crystal; symmetry; method; remark; result
K1 Se3 Tl1; Cmc21, #36; PBEsol; doubtful: the gap is so narrow that the bands may be inverted; hole mass (harmonic mean over directions) 0.651 m_e
Cr1 F6 In1 Sn1; P3, #143; MS1; -; "hole mass (harmonic mean over directions) 4.110 m_e; largest spin moment on one atom 2.841 μB"
Al4 As4 In1 P1; Cm, #8; rMS-RPBEl; doubtful; hole mass (harmonic mean over directions) 0.291 m_e
Al1 In3 O6; Cm, #8; PBEsol; -; "hole mass (harmonic mean over directions) 1.547 m_e; energy of mixing from In2O3 and Al2O3 in the C2/m structure 79.00 meV/atom"
strontium orthogermanate; I4/mmm, #139; PBEsol; doubtful; hole mass (harmonic mean over directions) 1.308 m_e
CoRhTe2Br2; Pm; HISS; -; hole mass (harmonic mean over directions) 0.810 m_e
Bi4 Ir4 S3 Te1; R3, #146; r2SCAN; -; "hole mass (harmonic mean over directions) 0.353 m_e; energy of mixing from IrBiTe and IrBiS in the P213 structure 46.56 meV/atom"
As1 Ge2 Mg2 Sb3; C2, #5; mBEEF; -; hole mass (harmonic mean over directions) 0.141 m_e